Computed values

CsLiZrF6 (cesium lithium zirconium fluoride) (P312) by MS2 -> calculated direct gap Eg,dir 7.476 eV
V2Ta3 intermetallic (R-3m), at the lattice parameters of V2Mo3 by r2SCAN -> bulk resistivity × MFP, c direction 5.351 10⁻¹⁶ Ω m²